Computed values

[r2SCAN+rVV10] bare GaN(10-10), reaction AsH3(g) → AsH2* + H* (dissociative adsorption; AsH2 goes to the Ga atom and H to the N atom) at two top atoms that face each other across a trough (bare Ga and bare N), 1.32 nm² supercell: d(As–Ga) at the TS (bond formed) = 2.53 Å, d(H–N) at the TS (bond formed) = 1.79 Å, R(As-H) in the transition-state geometry, bond broken = 1.56 Å, lower bound on the imaginary frequency of the transition state = 397 cm-1